crystal & method & remark & average Born effective charge of Hf [e] & average Born effective charge of O [e] & average Born effective charge of Si [e] & average Born effective charge of Zr [e] \\
\hline
glassy (Hf0.81Si0.1Zr0.09)O2 & r²SCAN+rVV10 & a learned potential made the glass & 4.99 & -2.43 & 3.66 & 4.99 \\